Within transition-state theory on r²SCAN+rVV10, the reaction C7H18NSi* + H2 → SiMe3(NEt2) + H* at a full inhibitor layer of (diethylamino)trimethylsilane (bound by SiMe3(NEt2) → SiC7H18N* + ½ H2; 1.9 per nm²) on clean ruthenium (0001) surface (lateral cell area 1.57 nm², under 10 Pa of gas) (remark: this method missed its lab check on layers' densities and losses; includes a rearrangement of the surface; other bonds change too; the adsorbed molecule has a nearly broken bond; the loss may only thin the layer; the saddle covers only part of the step) is found to have a log10(net TOF / s⁻¹) at 150 °C, without competing reactions of 2.3, a log10(net TOF / s⁻¹) at 250 °C, without competing reactions of 3.6, a log10(net TOF / s⁻¹) at 350 °C, without competing reactions of 3.6 and a log10(net TOF / s⁻¹) at 450 °C, without competing reactions of 3.5.

Within optB88-vdW//r²SCAN+rVV10, the reaction [C8H17S]* + MoCl5 → Cl* + [C8H17S]MoCl4 at a full inhibitor layer of 1-octanethiol (bound by OctSH → C8H17S* + ½ H2; 6.1 per nm²) on clean tungsten (110) surface (in-plane cell area 1.48 nm²) (remark: not checked against measurements; other bonds change too) is found to have a final-state energy with products adsorbed, relative to reactants at infinite separation of 1.41 eV.

Within transition-state theory on r²SCAN+rVV10, the reaction GaMe3 → GaMe2* + Me* (GaMe3 = trimethylgallium) at a full inhibitor layer of aniline (bound by aniline → C6H6N* + ½ H2; 4.5 per nm²), less one molecule per cell, on clean TiN(100) surface (lateral cell area 1.78 nm², under 10 Pa of gas) (remark: not checked against measurements; from a constrained structure, not a true saddle; the product can fall back, so it assumes a further step that takes 1 s; with estimated vibrations) is found to have a log10(net TOF / s⁻¹) at 150 °C, without competing reactions of -8.6, a log10(net TOF / s⁻¹) at 250 °C, without competing reactions of -9.9 and a log10(net TOF / s⁻¹) at 350 °C, without competing reactions of -10.7.

Within transition-state theory on optB88-vdW//r²SCAN+rVV10, the reaction Hf(NMe2)4 → C8H23HfN4* + H* (by C-H scission; Hf(NMe2)4 = tetrakis(dimethylamido)hafnium) at a full inhibitor layer of aniline (bound by aniline → aniline*; 1.3 per nm²) on clean iridium (111) surface (lateral cell area 1.59 nm², under 10 Pa of gas) (remark: not checked against measurements; an unconfirmed saddle; with estimated vibrations) is found to have an Arrhenius activation energy for reaction from the adsorbed state (250 °C) of 0.71 eV, a log10 of the rate constant from the adsorbed state in s⁻¹ at 250 °C of 0.9, a log10 of the reverse rate constant in s⁻¹ at 250 °C of 4.8 and a log10 of the reaction probability at 250 °C of -6.2.

Within r²SCAN+rVV10, bis(ethylcyclopentadienyl)ruthenium adsorbed on a full inhibitor layer of (dimethylamino)trimethylsilane (bound by SiMe3(NMe2) + H* → SiC3H9* + C2H7N; 3.1 per nm²), less one molecule per cell, on hydroxylated monoclinic HfO2(-111), with 2.3 terminal OH and 2.3 bridging OH per nm² (1.31 nm² cell) (remark: the reference layer relaxed to a lower form) is found to have a shortest Ru–H distance between the molecule and the surface (Ru in the molecule, H in the surface) of 2.83 angstrom, a z(Ru, precursor) − z(top heavy atom, undisturbed layer) of 0.1 angstrom and a net QTAIM (Bader) charge of the adsorbed species of 0.02 e.

Within RPBE//r²SCAN+rVV10, the reaction Mo(C6H6)2 → C12H11Mo* + H* (by C-H scission, on the surface's metal atoms) on bare TaN(100), cubic phase, distorted (in-plane cell area 1.54 nm²) (remark: not checked against measurements; a structure isn't fully relaxed; its electronic state is in doubt; the ideal slab's distortion is peculiar to this cell) is found to have a reaction energy from the separated reactants to the adsorbed products, with the surface annealed of -0.43 eV.

Within r²SCAN+rVV10, the reaction Ru(EtCp)2 → RuC14H17* + H* (Ru(EtCp)2 = bis(ethylcyclopentadienyl)ruthenium) at a full inhibitor layer of aniline (bound by aniline → C6H6N* + H*; 1.4 per nm²) on dried a-SiO2 with strained, exposed Si sites and 1.4 free OH/nm² (in-plane cell area 1.45 nm²) (remark: not checked against measurements; one patch of a glass that a learned potential made; the slab has a lower form) is found to have a transition-state energy referenced to the reactants at infinite separation of 1.43 eV, a reaction barrier from the adsorbed state of 2.40 eV and a final-state energy with products adsorbed, relative to reactants at infinite separation of 0.38 eV.

The initial uptake of HfCl4 with no inhibitor on Ge(100)-(2×1), with one H on each dimer atom versus amorphous SiO2 with 4.1 OH per nm² (precursor at 10 Pa) was studied in transition-state theory on r²SCAN+rVV10 (no better than guessing on published processes) (remark: this method missed its lab check on sticking probabilities; first steps on ideal surfaces, not a film's selectivity; one patch of a glass that a learned potential made; the limits are for a further step that takes 1 s or no time; the slab has a lower form; this approach missed its lab check on selectivity), where its lower bound on log10 of the ratio of the uptake rate on H-terminated Ge to that on SiO2 at 150 °C equals -15.3, its lower bound on log10 of the ratio of the uptake rate on H-terminated Ge to that on SiO2 at 250 °C equals -13.0, its lower bound on log10 of the ratio of the uptake rate on H-terminated Ge to that on SiO2 at 350 °C equals -11.4, its upper limit of the log10 uptake rate ratio, H-terminated Ge vs. SiO2, at 150 °C equals -13.3, its upper limit of the log10 uptake rate ratio, H-terminated Ge vs. SiO2, at 250 °C equals -11.5 and its upper limit of the log10 uptake rate ratio, H-terminated Ge vs. SiO2, at 350 °C equals -10.3.

Within transition-state theory on r²SCAN+rVV10, the reaction [C4H9S]* + Ru(EtCp)2 → EtCp* + [C4H9S]Ru(EtCp) (Ru(EtCp)2 = bis(ethylcyclopentadienyl)ruthenium) at a full inhibitor layer of butanethiol (bound by BuSH → C4H9S* + H*; 2.5 per nm²) on clean TiC(100) surface (lateral cell area 1.21 nm², under 10 Pa of gas) (remark: not checked against measurements; from a constrained structure, not a true saddle; the separated products may be too high; with estimated vibrations) is found to have a log10(net TOF / s⁻¹) at 150 °C, without competing reactions of -30.1, a log10(net TOF / s⁻¹) at 250 °C, without competing reactions of -24.6 and a log10(net TOF / s⁻¹) at 350 °C, without competing reactions of -20.8.

The reaction O-H* + HfCp(NMe2)3 → O-Hf(NMe2)3* + CpH (with further changes of bonds; HfCp(NMe2)3 = (cyclopentadienyl)tris(dimethylamido)hafnium) on hydroxylated rutile SnO2 (110) slab with 4.7 terminal OH/nm² and 4.7 bridging OH/nm² (in-plane cell area 1.29 nm²) was studied in HSE06-D3(BJ)//r²SCAN+rVV10 (remark: not checked against measurements; other bonds change too; sensitive to the slab's thickness), where its overall energy change of reaction from isolated reactants to isolated products equals -1.66 eV.

The reaction [C6H6N]* + HfCl4 → Cl* + [C6H6N]HfCl3* at a full inhibitor layer of aniline (bound by aniline → C6H6N* + ½ H2; 3.9 per nm²), less one molecule per cell, on (110)-oriented Mo with a (2×1) superstructure of O in threefold hollows (one O per two surface Mo atoms) (lateral cell area 1.82 nm², under 10 Pa of gas) was studied in transition-state theory on optB88-vdW//r²SCAN+rVV10 (remark: not checked against measurements; from a constrained structure, not a true saddle; the product can fall back, so it assumes a further step that takes 1 s; the top may be a constrained point on the way into the layer; with estimated vibrations), where its log10(net TOF / s⁻¹) at 150 °C, without competing reactions equals -9.9, its log10(net TOF / s⁻¹) at 250 °C, without competing reactions equals -10.6 and its log10(net TOF / s⁻¹) at 350 °C, without competing reactions equals -11.0.

The reaction Si-H* + MoF6 → Si-F* + MoHF5 on Si0.5Ge0.5(100)-(2×1), with one H on each dimer atom (1.22 nm² cell, gas at 10 Pa) was studied in transition-state theory on rev-vdW-DF2//r²SCAN+rVV10 (remark: this method missed its lab check on sticking probabilities; one random arrangement of the alloy; the path was followed in a higher electronic state), where its log10 of the reverse rate constant in s⁻¹ at 250 °C equals 8.8 and its log10 of the reaction probability at 250 °C equals -8.0.

The reaction [C4H10O3P]* + Ru(tmm)(CO)3 → [C4H10O3P]Ru(tmm)(CO)2* + CO (Ru(tmm)(CO)3 = tricarbonyl(trimethylenemethane)ruthenium) at a full inhibitor layer of butylphosphonic acid (bound by BuPO3H2 → PC4H10O3* + ½ H2; 5.4 per nm²) on clean copper (111) surface (lateral cell area 1.48 nm², under 10 Pa of gas) was studied in transition-state theory on r²SCAN+rVV10 (remark: not checked against measurements; from a constrained structure, not a true saddle; the final products' energy is unknown; with estimated vibrations), where its log10(net TOF / s⁻¹) at 150 °C, without competing reactions equals -65.5, its log10(net TOF / s⁻¹) at 250 °C, without competing reactions equals -53.2 and its log10(net TOF / s⁻¹) at 350 °C, without competing reactions equals -44.8.